DFT results

## orthorhombic Cr₂Co₃Ir₃ (Amm2, No. 38)
DFT-r2SCAN results
magnetization M: 0.17 μB/atom

## monoclinic NiCr₃(PO₄)₄ (Pm, No. 6)
r²SCAN+U results
magnetization M: 0.00 μB/atom

## BaCoGe (C2/m)
DFT-r2SCAN results
magnetization M: 0.00 μB/atom

## Hf3NbFe4 (P4/mmm)
DFT-r2SCAN results
magnetization M: 0.00 μB/atom

## Fr2VCl6 (I4/mmm)
r²SCAN+U+rVV10 results
magnetization M: 0.11 μB/atom

## tetragonal Li₂AgF₆ (P4₂/mnm, No. 136)
DFT-r2SCAN results
magnetization M: 0.00 μB/atom

## rhombohedral Cu₃MgFe₂O₈ (R-3m, No. 166)
r²SCAN+U results
magnetization M: 0.36 μB/atom

## Rb2SrMnBr6 (Fm-3m)
r²SCAN+U+rVV10 results
magnetization M: 0.00 μB/atom

## Sc2MnGe2 (P4/mbm)
DFT-r2SCAN results
magnetization M: 0.00 μB/atom

## orthorhombic Y₆Al₂Bi (Immm, No. 71)
DFT-r2SCAN results
magnetization M: 0.00 μB/atom

## monoclinic KLiAgF₆ (C2, No. 5)
DFT-r2SCAN results
magnetization M: 0.11 μB/atom

## monoclinic C₁₄H₁₂CoN₄ (C2/c, No. 15)
r²SCAN+rVV10 results
magnetization M: 0.00 μB/atom

## rhombohedral V₂Ni₃Si (R-3m, No. 166)
DFT-r2SCAN results
magnetization M: 0.00 μB/atom

## hexagonal Na₆MnTe₄ (P6₃mc, No. 186)
r²SCAN+rVV10 results
magnetization M: 0.00 μB/atom

## tetragonal USbAs (P4/nmm, No. 129)
DFT-r2SCAN results
magnetization M: 0.00 μB/atom

## cubic Fe₄SnP₁₂ (Im-3, No. 204)
DFT-r2SCAN results
magnetization M: 0.00 μB/atom